According to RPBE, an unsaturated bond on a Si atom bonded to three O atoms, close to the interface of SiO2 on Si(110) (4.3 Å into the amorphous SiO2 from interface 2, total charge 0, reaction: Si• + HF → Si-F + H) (remark: one path at one site in one model; may include a change elsewhere in the stack; not checked against measurements) has an energy of the separated products relative to the separated reactants of -0.58 eV.

At the HSE06 level, Si_db (back-bonded to two Si and one Ge) in the vicinity of the interface of a nitrided SiO2 film on Si0.75Ge0.25(110) pseudomorphic to Si (0.6 Å into the Si0.75Ge0.25 from interface 1, total charge 0, reaction: Si• + H2 → Si-H + H) (remark: one path at one site in one model; an end point may not be fully relaxed; this method missed its lab check) shows an energy of the separated products relative to the separated reactants of 1.10 eV.

At the RPBE level, a Si dangling bond (backed by three C) near the interface of SiO2 on the polar faces of 4H-SiC (model 3) (0.6 Å into the 4H-SiC from interface 1, the Si face, (0001), of 4H-SiC against SiO2, total charge 0, reaction: Si• + H2 → Si-H + H) (remark: one path at one site in one model; the same calculation in HSE06 missed its lab check) shows an energy of the separated products relative to the separated reactants of 0.88 eV.

At the RPBE level, a Si dangling bond (backed by two Si and one Ge) near the interface of HfO2/SiO2 on Si0.5Ge0.5(001) strained to Si (0.5 Å into the Si0.5Ge0.5 from interface 1, the upper (001) face of Si0.5Ge0.5 against SiO2, total charge 0, reaction: Si• + H2 → Si-H + H) (remark: one path at one site in one model; the bonds that change differ from those named; the same calculation in HSE06 missed its lab check) shows an energy of the separated products relative to the separated reactants of 1.27 eV.

According to LC-ωPBE, a Si dangling bond (backed by two Si and one O) near the interface of HfO2 on Si(001) (0.6 Å into the Si from interface 2, the lower (001) face of Si against HfO2, total charge 0, reaction: Si• + HF → Si-F + H) (remark: one path at one site in one model; not checked against measurements) has an energy of the separated products relative to the separated reactants of -0.39 eV.

According to r2SCAN+rVV10, a silicon dangling bond back-bonded to three carbon atoms near the interface of Al2O3 with the (0001) face of 4H-SiC (0.8 Å into the 4H-SiC from interface 1, the Si face, (0001), of 4H-SiC against Al2O3, total charge 0, reaction: Si• + HCl → Si-Cl + H) (remark: one path at one site in one model; not checked against measurements) has an energy of the separated products relative to the separated reactants of -0.09 eV.

According to RPBE, Si_db (back-bonded to two Si and one O) in the vicinity of the interface of HfO2/SiO2 on a Si(001) substrate (model no. 2) (0.5 Å into the Si from interface 4, the lower (001) face of Si against SiO2, total charge 0, reaction: Si• + H2 → Si-H + H) (remark: one path at one site in one model; the same calculation in HSE06 missed its lab check) has an energy of the separated products relative to the separated reactants of 1.08 eV.

At the r2SCAN level, a near-interface Ga dangling bond backed by three N, Si3N4 on the polar faces of Al0.25Ga0.75N (0.6 Å into the Al0.25Ga0.75N from interface 1, the metal face, (0001), of Al0.25Ga0.75N against Si3N4, total charge 0, reaction: Ga• + HF → Ga-F + H) (remark: one path at one site in one model; a carrier stays in the bands, so the reacting atoms have another charge; not checked against measurements) shows an energy of the separated products relative to the separated reactants of -0.34 eV.

According to HSE06, an N DB with three Ga back bonds near the Al2O3/(0001) GaN interface (1.1 Å into the GaN from interface 2, the N face, (000-1), of GaN against Al2O3, total charge 0, reaction: N• + H2 → N-H + H) (remark: one path at one site in one model; not checked against measurements) has an energy of the separated products relative to the separated reactants of -0.32 eV.

According to RPBE, the •Ge≡Ge3 defect near the GeO2/Ge(001) interface (1.5 Å into the Ge from interface 2, total charge 0, reaction: Ge• + HF → Ge-F + H) (remark: one path at one site in one model; not checked against measurements) has an energy of the separated products relative to the separated reactants of 2.22 eV.

At the LC-ωPBE level, a Si dangling bond (backed by two Ge and one Si) near the interface of HfO2/SiO2 on Si0.75Ge0.25(001) strained to Si (0.6 Å into the Si0.75Ge0.25 from interface 4, the lower (001) face of Si0.75Ge0.25 against SiO2, total charge 0, reaction: Si• + HCl → Si-Cl + H) (remark: one path at one site in one model; not checked against measurements) shows an energy of the separated products relative to the separated reactants of 1.36 eV.

According to RPBE, a Si dangling bond (backed by three N) near the interface of Si3N4 on GaN(1-100) (5.0 Å into the amorphous Si3N4 from interface 2, total charge 0, reaction: Si• + H2 → Si-H + H) (remark: one path at one site in one model; an end point may not be fully relaxed; the bonds that change differ from those named; not checked against measurements) has an energy of the separated products relative to the separated reactants of 1.10 eV.

At the r2SCAN level, a Ga dangling bond (backed by three N) near the interface of Al2O3 on Al0.25Ga0.75N(0001) (0.9 Å into the Al0.25Ga0.75N from interface 1, the Ga face, (0001), of Al0.25Ga0.75N against Al2O3, total charge 0, reaction: Ga• + HCl → Ga-Cl + H) (remark: one path at one site in one model; not checked against measurements) shows an energy of the separated products relative to the separated reactants of 1.51 eV.